According to PET-MAD-S 1.6 (machine-learned potential), monoclinic Cu2SnS3 (dicopper tin trisulfide) (Cc) (-1% biaxial strain in the (001) plane) has a strain energy of 1.743 meV per atom and an avg. in-plane stress (+ = tension) of -1.385 GPa.
According to Stillinger-Weber (force field), HgZnS2 (P3m1) (-1.6% uniaxial strain along [0001]) has a volume of 22.2 Å³ per atom.
At the MACE-MPA-0 (machine-learned potential) level, cubic Hg2O (mercurous oxide) (Pn-3m) (at 1 GPa) shows a volume of 23.9 Å³ per atom.
At the SCAN level, α-molybdenum diboride (P6/mmm) shows a density of states N(E) averaged over approximately E_F ± 0.2 eV of 0.474 states/eV per atom and a Fermi velocity averaged over the Fermi surface of 6.762 10⁵ m/s.
According to CHGNet 0.3.0 (machine-learned potential), B2 MgSc (Pm-3m) has a volume of 22.9 Å³ per atom.
At the HSE06@PBE level, orthorhombic SnGeSe2 (Pmn21) shows a calculated direct band gap of 1.260 eV.
According to r2SCAN+rVV10, trigonal Hf2Zr3TiN6 (P3m1) (-3.6% biaxial strain in the (0001) plane) has a calculated band gap of 0.00 eV.
According to GLLB-SC, ferroelectric LN (remark: doubtful) has an electron effective mass m* of 1.67 mₑ.
According to SevenNet-0 (machine-learned potential), rhombohedral CdTi2SnO6 (R3) has a bulk elastic modulus of 91 GPa.
According to GGA-PBE, trigonal Sn2GeTe3 (P-3m1) has a volume of 30.7 Å³ per atom.
According to GGA-PBE, bcc Fe (Im-3m) (+2% biaxial strain in the (001) plane) (remark: doubtful) has a strain energy of 7.128 meV per atom.
At the WC level, tetragonal TiNbRu4Al2 (P4/mmm) shows a heat of formation of -0.70 eV per atom.
At the DFT-LDA level, tetragonal Ge3Sn (P-4m2) (+1% biaxial strain in the (100) plane) shows a calculated band gap of 0.00 eV.
At the PET-OMat-S (machine-learned potential) level, tetragonal MnCo7 (P4/mmm) (-1.2% biaxial strain in the (001) plane) shows a strain energy of 2.169 meV per atom and an avg. in-plane stress (+ = tension) of -2.641 GPa.
According to PET-MAD-S 1.6 (machine-learned potential), tetragonal K2TaVO6 (P4/mmm) has a bulk elastic modulus of 187 GPa.
According to PET-OMAD-S (machine-learned potential), rhombohedral MgHgS2 (R3m) (-2.4% biaxial strain in the (0001) plane) has a volume of 23.2 Å³ per atom.